compound	system	functional	remark	nuclear quadrupole coupling constant C_Q of ¹⁷O [MHz]
amorphous InGaZnO4 (cooled at 270 K/ps)	O atom (bonded to 1 In, 1 Ga and 2 Zn at 1.89 to 2.37 Å), defect-free, quenched sample 5	r2SCAN with semicore states	such values missed their lab check; a learned potential made the glass; the sign means little, as η is near 1	-1.61